First-principles data

formula	space group	case	method	remark	result
GaAs	F4̄3m	Zn in an interstitial site at the As core of the sessile vacancy-type Frank partial, Burgers vector b = 1/3⟨111⟩, dislocation line ∥ ⟨110⟩, stacking fault plane (111), most stable core found, defect spacing along the line 16.0 Å	r²SCAN	this method missed its lab check in Si	defect–dislocation binding energy at midgap E_F, q = 0 at the core and q = +2 in the bulk, positive for attraction 2.29 eV; defect–dislocation interaction energy at defect charge q = +2, with attraction counted as positive 1.94 eV; defect–dislocation interaction energy at defect charge q = +1, with attraction counted as positive 2.08 eV; defect–dislocation interaction energy at defect charge q = 0, with attraction counted as positive 2.44 eV
SiC	P6₃mc	Na in an interstitial site at the C core of the sessile vacancy-type Frank partial, 4H polytype, b = 1/4[0001], line direction ⟨11-20⟩, fault plane (0001), lowest-energy core found, one defect every 12.3 Å along the line	dielectric-dependent r2SCAN hybrid on r2SCAN geometries	the same calculation in r2SCAN missed its lab check in Si; the clean core has a lower form, which was corrected for; the core shifts or is rebuilt, so it depends on the defects' spacing	defect–dislocation binding energy at midgap E_F, q = 0 at the core and q = +1 in the bulk, positive for attraction 3.94 eV
Si	Fd3̄m	interstitial palladium atom at a pure-edge Lomer dislocation, Burgers vector 1/2⟨110⟩, line along ⟨110⟩, glide plane (001), core structure: 5/7 ring, one defect per 15.4 Å of line	HSE06 on r2SCAN geometries	the same calculation in r2SCAN missed its lab check; the crystal between the cell's cores is strongly sheared	E_b to the dislocation (E_b > 0 attractive), E_F − E_VBM = 0.23 eV 0.92 eV; E_b to the dislocation (E_b > 0 attractive), E_F − E_VBM = 0.93 eV 0.92 eV
InP	F4̄3m	Ge_In at the In core of the 90° Shockley partial dislocation, Burgers vector 1/6⟨112⟩, line along ⟨110⟩, glide plane (111), core structure: glide set, with the double-period reconstruction, one defect per 16.7 Å of line	dielectric-dependent r2SCAN hybrid on r2SCAN geometries	the same calculation in r2SCAN missed its lab check in Si; includes the potential of a charged line, which depends on the cell	defect–dislocation interaction energy at defect charge q = +1, with attraction counted as positive 0.95 eV
AlAs	F4̄3m	interstitial H at the core of the 30° Shockley partial dislocation with As core atoms, Burgers vector 1/6⟨112⟩, line along ⟨110⟩, glide plane (111), core structure: glide set, with its core atoms paired along the line, one defect per 16.1 Å of line	dielectric-dependent r2SCAN hybrid on r2SCAN geometries	the same calculation in r2SCAN missed its lab check in Si; includes the potential of a charged line, which depends on the cell	defect–dislocation interaction energy at defect charge q = -1, with attraction counted as positive 1.50 eV